According to r2SCAN, Ti2Ru3Al (P4/mmm) (+1.2% biaxial strain in the (001) plane) has a strain energy Es of 5.711 meV/atom and a mean in-plane normal stress in the tension-positive convention of 5.343 GPa.